DFT results

TM run on ClCs₂CuI₅Mn [Fmm2] (remark: doubtful: it includes the strain energy of another functional's geometry) finished: energy of mixing from Cs2CuMnCl6 and Cs2CuMnI6 in the I4/mmm structure = 11.42 meV/atom